{"compound": "PrAs", "space_group": "Fm-3m", "expt.": "density 6.606 g/cm³ (NaCl type)", "method": "DFT (PBE)", "theoretical density [g/cm3]": 6.35, "signed distance to the hull of all other phases (positive above) [meV atom⁻¹]": -323, "N(E_F) [per eV per atom]": 0.11}
{"compound": "lithium barium manganese arsenide (LiBaMn₂As₃)", "space_group": "No. 25", "method": "r2SCAN meta-GGA", "theoretical density [g/cm3]": 4.92, "cohesive energy of the solid [eV per atom]": 3.36, "N(E_F) [per eV per atom]": 0.249}
{"compound": "Cs-Ca-Bi compound CsCaBi", "space_group": "No. 194", "method": "r2SCAN meta-GGA", "theoretical density [g/cm3]": 4.32, "signed distance to the hull of all other phases (positive above) [meV atom⁻¹]": 222, "cohesive energy of the solid [eV per atom]": 2.38}
{"compound": "Mg-Cu compound Mg₂Cu", "space_group": "No. 70", "method": "DFT (PBE)", "theoretical density [g/cm3]": 3.41, "signed distance to the hull of all other phases (positive above) [meV atom⁻¹]": -35, "cohesive energy of the solid [eV per atom]": 2.29, "N(E_F) [per eV per atom]": 0.29}